Simulation summary

With HSE06 ΔSCF on r2SCAN geometries, we obtain for the nearest metal to an H on metal at an O vacancy holding one H (charge -1; with two electrons trapped on metals) in amorphous InGaZnO₄ cooled from the melt at 270 K/ps (remark: not checked against measurements; a learned potential made the glass; most sites may ionize in a larger cell; most sites include a lasting rearrangement of the glass; most sites are probably less stable than at charge +1) a scatter (1σ) of the core-level Zn 2p binding-energy shift (over 9 sites where that is Zn) of 0.21 eV.

With LAK ΔSCF on r2SCAN geometries, we obtain for the nearest metal to an H on metal at an O vacancy holding one H (charge -1; with two electrons trapped on metals) in a-Ga-Zn-O (cation ratio Ga:Zn = 5:1) (remark: not checked against measurements; a learned potential made the glass) a scatter (1σ) of the core-level Zn 2p binding-energy shift (over 4 sites where that is Zn) of 0.23 eV.